First-principles data

transition-state theory on rev-vdW-DF2//r²SCAN+rVV10 run on clean Ru(0001) surface, (1-ethyl-1,4-cyclohexadiene)(ethylbenzene)ruthenium adsorbed on a full inhibitor layer of acetylacetone (enol) (bound by Hacac → C5H7O2* + ½ H2; 2.5 per nm²), less one molecule per cell,, supercell area of 1.57 nm² (remark: not checked against measurements; with estimated vibrations) finished: Arrhenius parameter Ea of molecular desorption at 250 °C = 0.91 eV, log10 k_des (k_des in s⁻¹) for desorption of the intact molecule at 150 °C = 8.2, log10 k_des (k_des in s⁻¹) for desorption of the intact molecule at 250 °C = 10.3, log10 k_des (k_des in s⁻¹) for desorption of the intact molecule at 350 °C = 11.7
transition-state theory on rev-vdW-DF2//r²SCAN+rVV10 run on bare W(110), bis(cyclopentadienyl)dihydridomolybdenum adsorbed on a full inhibitor layer of aniline (bound by aniline → C6H6N* + ½ H2; 2.0 per nm²), less one molecule per cell,, 1.48 nm² cell (remark: not checked against measurements; with estimated vibrations) finished: Arrhenius parameter Ea of molecular desorption at 250 °C = 4.28 eV, log10 k_des (k_des in s⁻¹) for desorption of the intact molecule at 150 °C = -33.1, log10 k_des (k_des in s⁻¹) for desorption of the intact molecule at 250 °C = -23.3, log10 k_des (k_des in s⁻¹) for desorption of the intact molecule at 350 °C = -16.7
transition-state theory on optB88-vdW//r²SCAN+rVV10 run on clean TiN(100), MoOF4 adsorbed, supercell area of 1.16 nm² (remark: not checked against measurements) finished: Arrhenius parameter Ea of molecular desorption at 250 °C = 4.39 eV, log10 k_des (k_des in s⁻¹) for desorption of the intact molecule at 150 °C = -34.3, log10 k_des (k_des in s⁻¹) for desorption of the intact molecule at 250 °C = -24.3, log10 k_des (k_des in s⁻¹) for desorption of the intact molecule at 350 °C = -17.5, log10 k_des (k_des in s⁻¹) for desorption of the intact molecule at 450 °C = -12.7
transition-state theory on rev-vdW-DF2//r²SCAN+rVV10 run on clean Cu(111) surface, MoO2Cl2 adsorbed on a full inhibitor layer of butanethiol (bound by BuSH → C4H9S* + ½ H2; 6.1 per nm²), less one molecule per cell,, supercell area of 1.48 nm² (remark: not checked against measurements; the inhibitors move aside, over an unknown barrier; with estimated vibrations) finished: Arrhenius parameter Ea of molecular desorption at 400 °C = 0.66 eV, log10 k_des (k_des in s⁻¹) for desorption of the intact molecule at 250 °C = 10.3, log10 k_des (k_des in s⁻¹) for desorption of the intact molecule at 400 °C = 11.7, log10 k_des (k_des in s⁻¹) for desorption of the intact molecule at 550 °C = 12.6